Crystal & Space group & Case & Method & Surface energy per unit area [J/m²] \\
\hline
V$_{2}$Ru(101) surface & I4/mmm, no. 139 & V termination above Ru & r²SCAN & 3.18 \\